Computed values

Crystal & System & Functional & Remark & Log10 of the uptake rate on Mo(110) over that on SiO2 (150 °C) & Log10 of the uptake rate on Mo(110) over that on SiO2 (250 °C) & Log10 of the uptake rate on Mo(110) over that on SiO2 (350 °C) \\
\hline
pristine Mo(110) compared to a-SiO$_{2}$ with a surface OH density of 4.1 per nm² & initial uptake of Mo(CO)6 after the inhibitor trimethoxy(phenyl)silane (100 Pa; a layer with a one-molecule gap in each cell wherever it stays), precursor partial pressure 10 Pa & transition-state theory on optB88-vdW//r2SCAN+rVV10 (no better than guessing on published processes) & r2SCAN+rVV10 missed its lab check on sticking probabilities; first steps on ideal surfaces, not a film's selectivity; one patch of a glass that a learned potential made; the slab has a lower form; this approach missed its lab check on selectivity; uptake on Mo(110) may be too high & 7.1 & 7.8 & 7.2 \\